Computed values

| Compound | Symmetry | System | measured | Theory | Remark | Result |
|---|---|---|---|---|---|---|
| cubic BN | - | -1% (111) biaxial strain | unstrained BN (zincblende, F-43m): static permittivity 7.1 | DFT-PBEsol | - | total (electronic + ionic) dielectric constant 7 |
| InAl4PSb4 | I-4 | at 1 GPa | - | hybrid DFT (HSE06) | - | calculated band-gap energy 1.8 eV |
| lutetium gallium carbide (LuGa3C3) | Cc | - | - | r²SCAN+SOC | - | harmonic average of the effective mass of holes over crystal directions 0.886 m₀ |
| cesium sodium phosphide (Cs2NaP) | P6_3/mmc | - | - | DFT (LDA) | doubtful: it relaxed to a cell whose proportions differ from the given one's by over 8% | calculated minimum direct energy gap 0.711 eV |
| Sn5Si4C | Imm2 | - | - | OFR2 | - | D(E) averaged from about 0.2 eV below to about 0.2 eV above E_F 0.216 states/eV per atom |
| gallium indium aluminum nitride (GaInAl2N4) | C2/m | - | - | DFT-PBEsol | - | Voigt–Reuss–Hill shear modulus 146.7 GPa; Hill Young's modulus E_H 361.8 GPa; ν_VRH 0.233; polycrystalline longitudinal sound velocity 8.168 km s⁻¹; polycrystalline transverse sound velocity 4.821 km s⁻¹ |
| AgP3O8 | C2/m | - | - | DFT-PBEsol | - | average electron effective mass 0.56 m₀ |
| PtFeP2 | P21/m | on the lattice of RuFeP2 | - | DFT-PBEsol | - | calculated band-gap energy 0.0 eV |